Calculated properties

compound	space group	case	theory	remark	defect formation energy [eV]
Cd4Zn2Se5Te	Cm	neutral Cd interstitial, 36-atom cell, from the pure elements	SevenNet-l3i5 (machine-learned potential)	-	0.96
ZrPd14In	P4/mmm, #123	neutral Pd monovacancy (site 2 of 5), 32-atom cell, chemical potentials of the pure elements	DFT (PBEsol)	-	1.31
ordered Ta0.5Nb0.5C	P-1, #2	neutral C monovacancy (site 3 of 5), 32-atom cell, chemical potentials of the pure elements	r²SCAN+D3(BJ)-ATM+SOC	doubtful: it includes the strain energy of another functional's geometry	0.77
ordered CdS0.25Se0.75	Amm2, #38	neutral interstitial S, 32-atom cell, chemical potentials of the pure elements	r²SCAN+D3(BJ)-ATM	doubtful: it includes the strain energy of another functional's geometry	1.06
TiNbMoGa	P4mm	neutral Nb-on-Ti antisite, 32-atom cell, from the pure elements	DFT (PBEsol)	-	0.52
Zr6NbMoC8	C2/m, #12	neutral Zr monovacancy (site 2 of 3), 48-atom cell, chemical potentials of the pure elements	r²SCAN+SOC	doubtful: it includes the strain energy of another functional's geometry	9.12
ordered In0.125Al0.875P0.75As0.25	Cm, #8	neutral In-on-Al antisite defect (site 2 of 7), 32-atom cell, chemical potentials of the pure elements	hybrid DFT (HSE06)	-	0.81
Y3RhSi3	P-1	neutral Si vacancy (next to 3 Rh, 1 Si and 5 Y), 28-atom cell, from the pure elements	PET-OMat-S (machine-learned potential)	-	2.52
Ge2Si9C	Cm, #8	neutral Si-on-Ge antisite defect (site 1 of 2), 48-atom cell, chemical potentials of the pure elements	DFT-LDA	doubtful: it includes the strain energy of another functional's geometry	-0.12
NaTi2O4	Fd-3m, #227	neutral N at an interstitial site, 28-atom cell, chemical potentials of the pure elements	DFT (PBEsol)	-	2.45
Ti2Ir2In	P4/mbm, #127	neutral Ti monovacancy, 30-atom cell, chemical potentials of the pure elements	DFT (PBEsol)	-	3.81
ordered PdTe0.5Se1.5	Pc, #7	neutral Pd monovacancy (next to 4 Se and 2 Te), 24-atom cell, chemical potentials of the pure elements	OFR2	doubtful: it includes the strain energy of another functional's geometry	0.71